Simulation summary

Compound & Symmetry & Case & Method & Remark & Result \\
\hline
a-Al2O3 (7.2 OH/nm²) & - & C atom (bonded to 2 H, N and C; one of 4 alike) of intact adsorbed Hf(NEtMe)4, adsorbed at a surface density of 0.45 × 10¹⁴ per cm² & r2SCAN on r2SCAN+rVV10 geometries & one small patch, and a learned potential made the glass; the surface is metastable, as it has a lower form; at best metastable, as a reacted form is lower & Bader charge of C (ground state) 0.29 e; Bader charge of C (with the core hole, counting its charge) -0.80 e; adsorbate's gain of Bader electrons with the core hole (which overstates the charge transfer) 0.09; range of the initial-state C 1s shifts over the like atoms (highest less lowest) 0.44 eV \\
4H-SiC & P63mc, no. 186 & germanium atom occupying a silicon lattice site next to a carbon-on-silicon antisite defect, 4H, q = 0, Si site with 4 C at 1.89–1.90 Å and Si site with 4 C at 1.88–1.89 Å & r2SCAN meta-GGA & - & Bader charge of C (one atom 3.1 Å from the defect's centre, the higher in value of 2 sorts there) -2.04 e; Bader charge of Si (one atom 3.4 Å from the defect's centre) 2.75 e; Bader charge of C (one atom 3.9 Å from the defect's centre) -2.75 e; Bader charge of Si (mean over 3 atoms 4.0 Å from the defect's centre) 2.74 e; Bader charge of Si (one atom 4.5 Å from the defect's centre) 2.74 e \\
clean monoclinic HfO2(-111) surface & - & C atom (in C4H9O; bonded to O and 3 C) of reacted tBuOH (split into C4H9O (on Hf) and H (on O)), adsorbed at a surface density of 0.76 × 10¹⁴ per cm² & r2SCAN on r2SCAN+rVV10 geometries & other products may be lower & Bader charge of C (ground state) 0.62 e; Bader charge of C (with the core hole, counting its charge) -0.49 e; adsorbate's gain of Bader electrons with the core hole (which overstates the charge transfer) 0.18 \\
bare Ir(111) & - & C atom (in C5H5Mg; bonded to H, 2 C and Mg; one of 5 alike) of reacted MgCp2 (split into C5H5Mg (on Ir) and C5H5 (on Ir)), coverage 0.98 per nm² & r2SCAN on r2SCAN+rVV10 geometries & other products may be lower; a charge-transfer final state, so the main line may lie higher & Bader charge of C (with the core hole, counting its charge) -1.29 e; adsorbate's gain of Bader electrons with the core hole (which overstates the charge transfer) 0.52 \\
OH- and H-passivated Si(100)-2×1 (one of each per dimer, OH lining one side of the row and H the other) & - & C atom (in a molecule with no bond to the surface; bonded to 2 H and 2 C; one of 2 alike) of intact adsorbed BuNH2, adsorbed at a surface density of 0.85 × 10¹⁴ per cm² & r2SCAN on r2SCAN+rVV10 geometries & the surface is metastable, as it has a lower form & Bader charge of C (ground state) 0.09 e; Bader charge of C (with the core hole, counting its charge) -1.03 e; adsorbate's gain of Bader electrons with the core hole (which overstates the charge transfer) 0.07 \\
bare Al(111) & - & C atom (in C11H10Co2O5; bonded to O and Co; one of 5 alike) of the adsorbed product of the step CCTBA → CO* + C11H10Co2O5* (CCTBA dissociates at its Co-C bond), coverage 0.91 per nm² & r2SCAN on r2SCAN+rVV10 geometries & the product may have lower forms & Bader charge of C (ground state) 0.93 e; Bader charge of C (with the core hole, counting its charge) 0.25 e; adsorbate's gain of Bader electrons with the core hole (which overstates the charge transfer) 0.90; range of the initial-state C 1s shifts over the like atoms (highest less lowest) 0.46 eV \\
a-SiO2 (4.1 OH/nm²) & - & C atom (in C3H7O2V; bonded to 3 H and C; one of 2 alike) of the adsorbed product of the step O-H* + O-VO(OiPr)2* → (O)2VO(OiPr)* + iPrOH (earlier: VO(OiPr)3 binds at O-H and loses OiPr as iPrOH), adsorbed at a surface density of 0.69 × 10¹⁴ per cm² & r2SCAN on r2SCAN+rVV10 geometries & one small patch, and a learned potential made the glass; the surface is metastable, as it has a lower form; the product may have lower forms & Bader charge of C (ground state) 0.07 e; Bader charge of C (with the core hole, counting its charge) -1.09 e; adsorbate's gain of Bader electrons with the core hole (which overstates the charge transfer) 0.14; range of the initial-state C 1s shifts over the like atoms (highest less lowest) 0.24 eV \\
bare W(110) surface & - & C atom (bonded to H, N and 2 C; one of 2 alike) of intact adsorbed SiH3(NiPr2), adsorbed at a surface density of 0.88 × 10¹⁴ per cm² & r2SCAN on r2SCAN+rVV10 geometries & partly dissociated, with a bond stretched by over 18%; at best metastable, as a reacted form is lower & Bader charge of C (ground state) 0.42 e; range of the initial-state C 1s shifts over the like atoms (highest less lowest) 0.06 eV \\
OH-terminated m-ZrO2(-111) (4.5 bridging OH nm⁻²) & - & C atom (bonded to 3 H and C; one of 3 alike) of intact adsorbed (3-aminopropyl)triethoxysilane, adsorbed at a surface density of 0.75 × 10¹⁴ per cm² & r2SCAN on r2SCAN+rVV10 geometries & a bond of the surface opens & Bader charge of C (ground state) 0.00 e; Bader charge of C (with the core hole, counting its charge) -1.14 e; adsorbate's gain of Bader electrons with the core hole (which overstates the charge transfer) 0.08; range of the initial-state C 1s shifts over the like atoms (highest less lowest) 0.41 eV \\
bare Rh(111) surface & - & C atom (bonded to H, 2 C and Pt) of intact adsorbed Pt(MeCp)Me3, adsorbed at a surface density of 1.01 × 10¹⁴ per cm² & r2SCAN on r2SCAN+rVV10 geometries & partly dissociated, with a bond stretched by over 18% & Bader charge of C (ground state) -0.09 e; Bader charge of C (with the core hole, counting its charge) -0.99 e; adsorbate's gain of Bader electrons with the core hole (which overstates the charge transfer) 0.85 \\
bare Cu(111) surface & - & C atom (bonded to 2 C, and to 3 Cu of the surface; one of 2 alike) of intact adsorbed 3-hexyne, adsorbed at a surface density of 0.67 × 10¹⁴ per cm² & r2SCAN on r2SCAN+rVV10 geometries & - & Bader charge of C (ground state) -0.39 e; Bader charge of C (with the core hole, counting its charge) -1.23 e; adsorbate's gain of Bader electrons with the core hole (which overstates the charge transfer) 0.95 \\
single C atom inserted into amorphous W4N & - & in one cell, at the highest saddle of the easiest endless path, with nearby atoms W 2.01, W 2.07, W 2.24, W 2.24, W 2.54 Å away & r2SCAN meta-GGA & a learned potential made the glass & Bader charge of C -1.32 e; rough partial volume of C 4.2 Å³; largest displacement of a host atom (one of W) 0.48 Å \\